DFT results

We ran PBE on a (10-10) film of AuCuSn2 (about 7 Å thick, with Ga for the outermost Sn) and found that its electron work function is 4.1 eV. When a (110)-oriented surface of TiNbSi4 in F222 (thickness t = 8.3 Å) is calculated with PBE, the electron work function is 3.9 eV.